First-principles data

| Formula | Space group | Case | Functional | Remark | Mean nearest-neighbor separation [angstrom] | Film thickness measured between the outermost atomic centers [angstrom] | Minimum atomic pair distance r_min [angstrom] |
|---|---|---|---|---|---|---|---|
| GaIn2P2Sb(010) surface | Imm2, No. 44 | 18.8 Å film | HSE06 hybrid DFT | - | 2.477 | 17.01 | 2.371 |
| Al3NiMn2(110) surface | P4/mmm, No. 123 | 7.8 Å film | r2SCAN meta-GGA | - | 2.527 | 6.069 | 2.380 |
| V2Pd5 | C2/c | (001) surface, 10.5 Å film | r2SCAN meta-GGA | - | 2.570 | 9.636 | 2.490 |
| FeSb2 (iron diantimonide) | Pnnm, No. 58 | (010) surface, 6.4 Å film | DFT (PBEsol) | - | 2.463 | 5.186 | 2.435 |
| CdNa2SiSe4(100) surface | I-4, No. 82 | 6.7 Å film | DFT (PBEsol) | - | 2.454 | 5.923 | 2.218 |
| Au6Cu7 | R-3m | (10-11) surface, 8.4 Å film | r2SCAN meta-GGA | - | 2.546 | 7.582 | 2.449 |
| Fe3Mn2(100) surface | C2/m, No. 12 | 5.7 Å film | DFT (PBEsol) | - | 2.345 | 4.443 | 2.313 |
| BaAu2Ga2 | I4/mmm | (100) surface, 6.8 Å film | r2SCAN meta-GGA | - | 2.755 | 4.506 | 2.574 |
| Zn4AgSr5(101) surface | P4/mmm, No. 123 | 11.2 Å film | DFT (PBEsol) | - | 3.126 | 10.50 | 2.619 |
| NpI3 | P63/m | (0001) surface, 6.8 Å film | DFT (PBEsol) | not the ground state | 3.119 | 5.074 | 3.085 |
| WP4 | C2/c | (001) surface, 5.4 Å film | r2SCAN meta-GGA | - | 2.237 | 3.768 | 2.201 |
| Si5C3(11-20) surface | P3m1, No. 156 | 4.8 Å film | r2SCAN meta-GGA | - | 1.817 | 4.014 | 1.759 |
| InCo2Y(001) surface | Pmma, No. 51 | 14.1 Å film | DFT (PBEsol) | - | 2.521 | 11.90 | 2.397 |
| FeMnCaGe2(100) surface | I-4m2, No. 119 | 3.9 Å film | DFT (PBEsol) | - | 2.497 | 2.937 | 2.318 |
| NiPt2Co(110) surface | Pmm2, No. 25 | 6.5 Å film | r2SCAN meta-GGA | - | 2.547 | 4.401 | 2.529 |
| RhIr2Mg6(10-10) surface | P-3m1, No. 164 | 7.8 Å film | r2SCAN meta-GGA | - | 2.584 | 6.332 | 2.544 |
| MoVTi2C4(11-20) surface | R3m, No. 160 | 4.5 Å film | r2SCAN meta-GGA | - | 2.033 | 3.133 | 1.981 |
| La4N2O(11-20) surface | R-3m, No. 166 | 3.6 Å film | r2SCAN meta-GGA | - | 2.322 | 2.173 | 2.263 |
| CoPtNi2 | P4mm | (110) surface, 7.4 Å film | DFT (PBEsol) | - | 2.399 | 5.663 | 2.309 |
| Cd5S2Se3(100) surface | Imm2, No. 44 | 4.2 Å film | HSE06 hybrid DFT | - | 2.513 | 2.755 | 2.462 |
| Cs4CrTe4 | I-42m | (110) surface, 5.3 Å film | r2SCAN meta-GGA | - | 3.133 | 4.561 | 2.559 |
| Ti3Rh | Cmcm | (001) surface, 4.4 Å film | r2SCAN meta-GGA | - | 2.501 | 2.127 | 2.458 |
| Al2CO (aluminium monoxycarbide) | I-42d, No. 122 | (110) surface, 6.2 Å film | HSE06 hybrid DFT | - | 1.823 | 5.428 | 1.772 |
| Cs2VCl4Br2 | I4/mmm | (101) surface, 11.9 Å film | r2SCAN meta-GGA | - | 2.648 | 9.100 | 2.300 |
| Pd3Sr2(110) surface | Cmce, No. 64 | 7.2 Å film | r2SCAN meta-GGA | - | 2.784 | 6.341 | 2.616 |
| InCuPd2(11-20) surface | P3m1, No. 156 | 5.8 Å film | r2SCAN meta-GGA | - | 2.566 | 5.207 | 2.463 |
| Ge2Te3 | R-3m | (11-20) surface, 4.1 Å film | DFT (PBEsol) | - | 2.666 | 2.465 | 2.650 |
| Hf3NbAl2C2 | P3m1 | (11-20) surface, 8.0 Å film | r2SCAN meta-GGA | - | 2.300 | 6.540 | 2.057 |
| Ga2AsBi(110) surface | I-42d, No. 122 | 19.1 Å film | r2SCAN meta-GGA | - | 2.528 | 17.69 | 2.418 |
| Mo3VTa2(101) surface | P4/mmm, No. 123 | 6.0 Å film | r2SCAN meta-GGA | - | 2.577 | 4.732 | 2.476 |
| anti-B-sesquioxide-type trimagnesium dinitride(001) surface | C2/m, No. 12 | 10.6 Å film | r2SCAN meta-GGA | - | 2.031 | 9.793 | 1.942 |
| AgBr3(11-20) surface | R-3m, No. 166 | 4.2 Å film | r2SCAN meta-GGA | - | 2.592 | 2.313 | 2.583 |